Simulation summary

monoclinic HfO2 in C2/m, No. 12
functional: r2SCAN
shortest distance from Hf to another atom: 1.908 Å